Calculated properties

silicon (P6$_{3}$/mmc), hexagonal-diamond structure, in tension along [2-1-10], other stresses relaxed by DFT-r2SCAN -> length of the most stretched Si–Si bond at 12.5% tensile strain 2.474 Å, length of the most stretched Si–Si bond at 15% tensile strain 2.500 Å, length of the most stretched Si–Si bond at 17.5% tensile strain 2.529 Å, length of the most stretched Si–Si bond at 20% tensile strain 2.557 Å, length of the most stretched Si–Si bond at 22.5% tensile strain 2.578 Å, length of the most stretched Si–Si bond at 25% tensile strain 2.598 Å